DFT results

With r²SCAN, we obtain for Rh3PtGe4 in Pm a nearest-neighbour Rh–Ge distance of 2.44 Å and a nearest-neighbour Pt–Ge distance of 2.49 Å.